1. YGa2AlN4 (Pm, #6): DFT (LDA) (remark: doubtful: it includes the strain energy of another functional's geometry) E_form -1.34 eV/atom
2. Fe2PtPd (Pmmm, #47): WC electronic DOS in a window of about ±0.2 eV centered on the Fermi energy 0.644 states/eV per atom, mean Fermi velocity ⟨v_F⟩ 4.438 10⁵ m/s, spin polarisation near the Fermi level -44.01 %, largest single-site spin moment (m_max) 2.825 μB
3. Mn3Ag2Cu5 (P4/mmm, #123), under biaxial strain of +1.6% in the (001) plane: DFT (LDA) magnetic moment per atom 1.05 μB per atom
4. ScTaO4 (P-4m2, #115): GW (G₀W₀@PBE) theoretical E_gap 3.83 eV